DFT results

AlGaTe5 (space group I-4) by PBEsol+D3(BJ) (remark: doubtful: it includes the strain energy of another functional's geometry) -> energy of mixing from Ga2Te5 and Al2Te5 in the I4/m structure 0.718 meV/atom